DFT results

[a learned potential, on a structure that the potential relaxed and DFT didn't] Ni₃Be₂Si₃ in R3m: volume by a learned potential, on a structure that it relaxed and DFT didn't = 11.46 Å³ per atom, formation energy by a learned potential, on a structure that it relaxed and DFT didn't = -0.390 eV per atom, energy above rivals by a learned potential, on a structure that it relaxed and DFT didn't = 32 meV per atom
[a learned potential, on a structure that the potential relaxed and DFT didn't] Sr2CuRuN2 in Pmmm: volume by a learned potential, on a structure that it relaxed and DFT didn't = 17.85 Å³ per atom, formation energy by a learned potential, on a structure that it relaxed and DFT didn't = -0.344 eV per atom, energy above rivals by a learned potential, on a structure that it relaxed and DFT didn't = 112 meV per atom
[a learned potential, on a structure that the potential relaxed and DFT didn't] LaRuSnO in P4/nmm: volume by a learned potential, on a structure that it relaxed and DFT didn't = 20.09 Å³ per atom, formation energy by a learned potential, on a structure that it relaxed and DFT didn't = -1.644 eV per atom, energy above rivals by a learned potential, on a structure that it relaxed and DFT didn't = 183 meV per atom
[a learned potential, on a structure that the potential relaxed and DFT didn't] Li₄BaTe₂ in R3̄m: volume by a learned potential, on a structure that it relaxed and DFT didn't = 24.74 Å³ per atom, formation energy by a learned potential, on a structure that it relaxed and DFT didn't = -1.001 eV per atom, energy above rivals by a learned potential, on a structure that it relaxed and DFT didn't = 117 meV per atom
[a learned potential, on a structure that the potential relaxed and DFT didn't] MgNi₂B₂ in I4/mmm: volume by a learned potential, on a structure that it relaxed and DFT didn't = 9.83 Å³ per atom, formation energy by a learned potential, on a structure that it relaxed and DFT didn't = -0.229 eV per atom, energy above rivals by a learned potential, on a structure that it relaxed and DFT didn't = 94 meV per atom
[a learned potential, on a structure that the potential relaxed and DFT didn't] KPtZn in Pnma: volume by a learned potential, on a structure that it relaxed and DFT didn't = 21.20 Å³ per atom, formation energy by a learned potential, on a structure that it relaxed and DFT didn't = -0.083 eV per atom, energy above rivals by a learned potential, on a structure that it relaxed and DFT didn't = 340 meV per atom
[a learned potential, on a structure that the potential relaxed and DFT didn't] Pt₃CdGa₅ in P3m1: volume by a learned potential, on a structure that it relaxed and DFT didn't = 17.85 Å³ per atom, formation energy by a learned potential, on a structure that it relaxed and DFT didn't = -0.531 eV per atom, energy above rivals by a learned potential, on a structure that it relaxed and DFT didn't = 53 meV per atom
[a learned potential, on a structure that the potential relaxed and DFT didn't] KZn₂Bi₄ in I4/mmm: volume by a learned potential, on a structure that it relaxed and DFT didn't = 37.95 Å³ per atom, formation energy by a learned potential, on a structure that it relaxed and DFT didn't = 0.033 eV per atom, energy above rivals by a learned potential, on a structure that it relaxed and DFT didn't = 186 meV per atom
[a learned potential, on a structure that the potential relaxed and DFT didn't] Na₂W₄O₁₃ in C2: volume by a learned potential, on a structure that it relaxed and DFT didn't = 13.64 Å³ per atom, formation energy by a learned potential, on a structure that it relaxed and DFT didn't = -2.260 eV per atom, energy above rivals by a learned potential, on a structure that it relaxed and DFT didn't = 6 meV per atom [experimental value: Na2W4O13 (P-1): formation enthalpy = -4146 kJ/mol]
[a learned potential, on a structure that the potential relaxed and DFT didn't] Mg₃InB₄ in P6̄m2: volume by a learned potential, on a structure that it relaxed and DFT didn't = 12.44 Å³ per atom, formation energy by a learned potential, on a structure that it relaxed and DFT didn't = -0.144 eV per atom, energy above rivals by a learned potential, on a structure that it relaxed and DFT didn't = 11 meV per atom
[a learned potential, on a structure that the potential relaxed and DFT didn't] Ba₂MgMoN₄ in P3₁21: volume by a learned potential, on a structure that it relaxed and DFT didn't = 18.17 Å³ per atom, formation energy by a learned potential, on a structure that it relaxed and DFT didn't = -0.930 eV per atom, energy above rivals by a learned potential, on a structure that it relaxed and DFT didn't = -14 meV per atom
[a learned potential, on a structure that the potential relaxed and DFT didn't] W₂Re₅SiB₂ in P4/mbm: volume by a learned potential, on a structure that it relaxed and DFT didn't = 12.70 Å³ per atom, formation energy by a learned potential, on a structure that it relaxed and DFT didn't = -0.164 eV per atom, energy above rivals by a learned potential, on a structure that it relaxed and DFT didn't = 59 meV per atom